First-principles data

HSE12 gives BaMg4Sn2Si (P4/mmm) an atomic volume of 26.2 A^3/atom. HSE06 gives intermetallic MgZrCu4 (No. 216) an electronic DOS in a window of about ±0.2 eV centered on the Fermi energy of 0.336 states/eV per atom, a VRH shear modulus G of 52.87 GPa, a VRH Young's modulus of 137.1 GPa, a C11 of 167.6 GPa, a C12 of 84.24 GPa and a C44 of 62.00 GPa. PBEsol predicts that intermetallic BaMgZnAl (No. 216) (under an applied pressure of 1.5 GPa) has a lowest Γ-point phonon frequency excluding acoustic modes (imaginary reported as negative) of 98.43 cm^-1. WC predicts that Cs2TeN2 (No. 166) has an atomic volume of 34.5 A^3/atom.